Simulation summary

We ran DD-PBE0 on HSE06 geometries on the Ru(i) defect in alpha-Al2O3 (charge +3, spin 1/2, about C1 symmetry, nucleus: O with 3 Al at 1.86 to 2.08 Å and 1 Ru at 1.93 Å, 1.93 Å from the atom with the most spin) and found that its isotropic ¹⁷O hyperfine coupling a is -1.62 MHz, its axial ¹⁷O hyperfine coupling b (A∥ = a + 2b) is -7.27 MHz, its quadrupole coupling eQVzz/h of ¹⁷O is 4.23 MHz and its net spin on the atom (in its Voronoi cell) is 0.037 electrons.
When In on Hf's site in HfO2 (Pca21) (charge -2, spin 1/2, about C1 symmetry, nucleus: O with 2 Hf at 1.97 to 2.06 Å and 1 In at 2.29 Å, 2.29 Å from the atom with the most spin) is calculated with PBEsol on HSE06 geometries (remark: this charge is never the stable one; the electron may be partly the host's own), the isotropic ¹⁷O hyperfine coupling a is -46.6 MHz, the axial ¹⁷O hyperfine coupling b (A∥ = a + 2b) is -5.14 MHz, the quadrupole coupling eQVzz/h of ¹⁷O is 1.61 MHz and the net spin on the atom (in its Voronoi cell) is 0.047 electrons.
When the Nb(Zr)-N(O) associate in monoclinic ZrO2 (charge +1, spin 1/2, on the O site with 3 Zr at a mean 2.09 Å, about C1 symmetry, nucleus: O with 3 Zr at 2.19 to 2.28 Å and 1 Nb at 2.23 Å, 2.85 Å from the atom with the most spin) is calculated with DD-PBE0 on HSE06 geometries (remark: this charge is never the stable one), the isotropic ¹⁷O hyperfine coupling a is -8.48 MHz, the axial ¹⁷O hyperfine coupling b (A∥ = a + 2b) is -4.03 MHz, the quadrupole coupling eQVzz/h of ¹⁷O is -1.76 MHz and the net spin on the atom (in its Voronoi cell) is 0.024 electrons.
When Al on Hf's site next to N on O's site in HfZrO4 (Pc) (polar orthorhombic phase, Hf and Zr in alternate (001) planes, charge -1, spin 1/2, on the O site with 2 Hf and 1 Zr at a mean 2.11 Å, about C1 symmetry, nucleus: O with 1 Al at 1.99 Å, 1 Hf at 2.01 Å and 1 Zr at 2.14 Å, 2.64 Å from the atom with the most spin) is calculated with DD-PBE0 on HSE06 geometries (remark: this charge is never the stable one), the isotropic ¹⁷O hyperfine coupling a is -7.83 MHz, the axial ¹⁷O hyperfine coupling b (A∥ = a + 2b) is -4.41 MHz and the net spin on the atom (in its Voronoi cell) is 0.025 electrons.